one-shot HSE06 on r²SCAN+rVV10 orbitals and geometries gives a free-standing (001) film of 12 cation layers cut from polar orthorhombic (Pca21) Hf0.5Zr0.5O2 (polar axis c, Hf and Zr in alternate planes, with 1 × (OH⁻ added on the positive face and H⁺ added on the negative face) per 26 Å² cell) (remark: not checked against measurements; sensitive to the arrangement of H; the k-mesh can miss a band edge) an E_ea relative to the bulk conduction-band edge (positively polarised face) of 1.96 eV and an electron affinity of the P− face measured from the bulk E_C of 1.34 eV.
one-shot HSE06 on r²SCAN+rVV10 orbitals and geometries predicts that a free-standing α-PbO2-type (Pbcn) TiO2(110) slab with 6 cation layers (indexed with a = 4.5 Å, b = 5.5 Å, c = 4.9 Å, no adsorbates) (remark: not checked against measurements; one-shot gaps come out too wide in this compound; the k-mesh can miss a band edge) has an electron affinity referenced to the mean vacuum level of the two surfaces of 3.58 eV and a calculated electronic band gap (counting any surface states) of 4.61 eV.
r²SCAN+rVV10 gives an unsupported 8-cation-layer ZrO2 (-111) slab cleaved from the monoclinic P21/c phase (4 × (O → 2 F) per face per cell, cell area 44 Å²) (remark: not checked against measurements; the k-mesh can miss a band edge) a bulk-referenced electron affinity (average of the two surfaces) of 5.39 eV.
one-shot HSE06 on r²SCAN+rVV10 orbitals and geometries gives a free-standing (100) film of 6 cation layers cut from antipolar orthorhombic (Pbca) HfO2 (indexed on a 10.0 × 5.2 × 5.0 Å cell, with 1 × (O replaced by 2 Cl) on each face per 26 Å² cell) (remark: not checked against measurements; the k-mesh can miss a band edge) a bulk-referenced electron affinity (average of the two surfaces) of 3.62 eV.
one-shot HSE06 on r²SCAN+rVV10 orbitals and geometries predicts that a free-standing rutile (P42/mnm) GeO2(110) slab with 4 cation layers (5 adsorbed H2O per face in a 2×1 cell (36 Å²)) (remark: not checked against measurements; some molecules are loosely bound and turn easily; sensitive to the arrangement of H; the k-mesh can miss a band edge) has a bulk-referenced electron affinity (average of the two surfaces) of 2.75 eV.